First-principles data

SrCa2Ti2O7 (I4/mmm) | r²SCAN | bulk modulus 165 GPa
Rb3SiF7 (P4/mbm) | r²SCAN | bulk modulus 32 GPa